{"compound": "the reaction Mo(cyclo[CCHCHCHCH])(CO)2(NO)* → Mo(CO)2(NO)* + cyclo[CCHCHCHCH]* on Mo(110)", "method": "harmonic transition-state theory on r2SCAN+rVV10//rev-vdW-DF2", "remark": "the same calculation in rev-vdW-DF2 missed its lab check on barriers; the barrier may be far too high, as the path may not begin at the reactant's lowest pose", "log10 of the reverse rate constant in s⁻¹ at 300 °C, per site at unit coverages": 0.7}
{"compound": "O2* → 2 O* on Cp-precovered Ir(111) (1.9 Cp/nm²)", "system": "A = 1.61 nm²", "method": "harmonic transition-state theory on RPBE//rev-vdW-DF2", "remark": "the layer has a lower arrangement that the search missed", "log10 of the reverse rate constant in s⁻¹ at 300 °C, per site at unit coverages": -4.1}
{"compound": "reaction CH3C(C)C(C)CH3* → 2 CH3CC* on Ru/Si-terminated CsCl-type RuSi(110) precovered with 14.4 Si per nm²", "system": "A = 0.97 nm²", "method": "harmonic transition-state theory on r2SCAN+rVV10//rev-vdW-DF2", "remark": "the same calculation in rev-vdW-DF2 missed its lab check on clean surfaces' barriers; the surface itself rearranges; the barrier may be too low, as DFT didn't follow the whole path", "log10 of the reverse rate constant in s⁻¹ at 300 °C, per site at unit coverages": -2.8}
{"compound": "the reaction SiH2F2* → SiHF2* + H* on Si-terminated ZrSi2(021) (axes c < a < b)", "method": "harmonic transition-state theory on RPBE//rev-vdW-DF2", "remark": "DFT didn't follow the whole path", "log10 of the reverse rate constant in s⁻¹ at 300 °C, per site at unit coverages": 1.5, "log10 γ at 300 °C, γ = reaction probability per gas-surface collision": -7.9}
{"compound": "CoCl2* dissociation to CoCl* + Cl* over Si-precovered, Si-terminated CoSi2(111) (16.1 adatoms/nm²)", "system": "A = 1.12 nm²", "method": "harmonic transition-state theory on RPBE//rev-vdW-DF2", "log10 of the reverse rate constant in s⁻¹ at 300 °C, per site at unit coverages": 3.6, "log10 γ at 300 °C, γ = reaction probability per gas-surface collision": 0.0}
{"compound": "the reaction SiH3SiH* → SiH3* + SiH* on Ni/Si-terminated NiSi(010) (axes b < a < c)", "method": "harmonic transition-state theory on optB88-vdW//rev-vdW-DF2", "remark": "the same calculation in rev-vdW-DF2 missed its lab check on barriers; a pose with a barely broken bond is lower; the saddle has no imaginary mode on a rigid slab; the saddle is mainly another motion than the bond's breaking", "log10 of the reverse rate constant in s⁻¹ at 300 °C, per site at unit coverages": 8.1}
{"compound": "surface reaction SiH2Cl2* → SiHCl2* + H* on CoSi (100), Co/Si-terminated, carrying 1.9 EtCp per nm² beforehand", "system": "A = 1.56 nm²", "method": "harmonic transition-state theory on RPBE//rev-vdW-DF2", "log10 of the reverse rate constant in s⁻¹ at 300 °C, per site at unit coverages": 9.9, "common logarithm of the reaction probability per surface collision from the gas phase at 300 °C, layer blocking not included": -1.7}
{"compound": "elementary step Mo(PF3)4* → Mo(PF3)3* + PF3* over Mo/Si-terminated MoSi2(110) (tetragonal phase)", "method": "harmonic transition-state theory on RPBE//rev-vdW-DF2", "remark": "a ligand is bound by another atom than usual; an earlier saddle may be higher; no saddle was found on the path", "log10 of the reverse rate constant in s⁻¹ at 300 °C, per site at unit coverages": -3.4}
{"compound": "reaction AlH(CH3)2* → AlH(CH3)* + CH3* on Al/Sc-terminated Al3Sc(111) precovered with 8.6 Cl per nm²", "system": "A = 1.16 nm²", "method": "harmonic transition-state theory on rev-vdW-DF2", "remark": "this method missed its lab check on clean surfaces' barriers; an adsorbed state may be short-lived", "log10 of the reverse rate constant in s⁻¹ at 300 °C, per site at unit coverages": 2.9}
{"compound": "reaction O2* → 2 O* on Ru(10-15) precovered with 0.6 cymene per nm²", "system": "1.69 nm² cell, cymene: p-cymene", "method": "harmonic transition-state theory on RPBE//rev-vdW-DF2", "remark": "the search may have missed a lower arrangement of the layer", "log10 of the reverse rate constant in s⁻¹ at 300 °C, per site at unit coverages": -19.1}
{"compound": "the reaction CuCl* → Cu* + Cl* on Al-terminated θ-CuAl2(001) precovered with 19.2 H per nm²", "system": "1.46 nm² cell", "method": "harmonic transition-state theory on RPBE//rev-vdW-DF2", "remark": "the surface itself rearranges; the barrier may be too high, as the path starts above the reactants' lowest state; the saddle has no imaginary mode on a rigid slab; the layer rearranges into a higher form than its reference, and a lower one may exist; the saddle is mainly another motion than the bond's breaking", "log10 of the reverse rate constant in s⁻¹ at 300 °C, per site at unit coverages": 5.0}
{"compound": "SiH3Cl* → SiH3* + Cl* step on Si-terminated Mo3Si(110) at a N(CH3)2 precoverage of 3.7 nm⁻²", "system": "A = 1.35 nm²", "method": "harmonic transition-state theory on optB88-vdW//rev-vdW-DF2", "remark": "the same calculation in rev-vdW-DF2 missed its lab check on clean surfaces' barriers; the layer rearranges into a higher form than its reference, and a lower one may exist; the search may have missed a lower arrangement of the layer", "log10 of the reverse rate constant in s⁻¹ at 300 °C, per site at unit coverages": 10.4, "common logarithm of the reaction probability per surface collision from the gas phase at 300 °C, layer blocking not included": 0.0}